Simulation summary

fluorinated monoclinic HfO2(-111), with 18.3 F per nm², F atom (bonded to B, and to Hf of the surface) of intact adsorbed BF3, coverage 0.76 per nm² by HSE06 ΔSCF on r2SCAN+rVV10 geometries (remark: its lab check passed, but had no case like this; the surface is metastable, as it has a lower form; a bond of the surface opens) → F 1s core-level binding energy (CLBE, from the surface's pre-adsorption vacuum level, aligned to one measured peak) 693.40 eV